First-principles data

At the SevenNet-l3i5 (machine-learned potential) level, InAlNSb (R3m) shows an average volume per atom of 22 Å³ per atom.
According to GGA-PBE, NbWMoSi6 (Fmm2) (-1.2% biaxial strain in the (001) plane) has an average volume per atom of 14 Å³ per atom.